DFT results

Within LAK on r2SCAN geometries, an In atom (neighbours O at 2.03, 2.12 and 2.17 Å; H at 1.71 Å; nearest metal Zn at 3.03 Å; 1.71 Å from the defect) at an O vacancy holding two H (charge 0; as two H on metals; the missing O was bonded to 2 In and 1 Zn; nearest metals In at 2.1 Å, In at 2.5 Å, Zn at 2.5 Å, Zn at 2.6 Å and Zn at 3.7 Å) in amorphous InGaZnO₄ with a low mass density of 4.75 g cm⁻³ (remark: such values missed their lab check, which had only other elements; a learned potential made the glass) is found to have a QCC C_Q for In-115 of -442 MHz and an electric-field-gradient (EFG) asymmetry η of 0.14.